Computed values

formula	symmetry	system	functional	remark	work function φ [eV]	observed
θ-tantalum mononitride	-	(11$\bar{2}$0) surface, 5.9 Å film	PBE	-	4.02	TaN (phase not stated): work function 4.3 eV (film, approximate, gate metal)
MoTi	Cmmm	(100) surface, 9.4 Å film	r²SCAN	-	3.66	-
HgPb2Sn	Cm	(010) surface, 3.4 Å film	PBEsol	-	4.06	-
Ti$_4$ZnAs$_4$Se	I4/mmm	(001) surface, 5.1 Å film	PBEsol	-	4.34	-
CrMo$_3$N$_4$	P$\bar{6}$m2	(11$\bar{2}$0) surface, 5.6 Å film	r²SCAN	doubtful	4.25	-
MoWAl	I4mm	(100) surface, 4.8 Å film	PBEsol	-	4.05	-
LiLu2Pt	Fm-3m	(110) surface, 4.8 Å film	PBEsol	-	3.40	-
Ag	-	(001) film, about 10 Å thick, with Cu for the outermost Ag	PBE	-	4.32	-
RuOsB$_4$	Pmm2	(110) surface, 7.3 Å film	PBEsol	-	5.46	-
CuW	P4/mmm	(110) surface, 11.2 Å film	PBEsol	-	4.48	-
Cu$_2$MoTi	Pmn2$_1$	(010) surface, 9.6 Å film	PBE	-	4.15	-
Mo$_2$W	Fmmm	(100) surface, 7.8 Å film	PBE	-	4.04	-
ε-SnAg$_3$	Pmmn	(100) surface, 9.8 Å film	PBE	-	4.37	-
Cu$_4$AgNi	Cm	(010) surface, 3.7 Å film	PBE	-	4.67	-
L12 InLa$_3$	-	(111) surface, 5.9 Å film	PBEsol	-	2.54	-
GaIn$_2$NSb$_2$	I$\bar{4}$m2	(100) surface, 4.1 Å film	PBEsol	doubtful	4.31	-